Mo(110)/AlN(10−10) (wurtzite structure)
functional: r2SCAN+rVV10 with HSE06 band edges
φ_Bn: 2.75 eV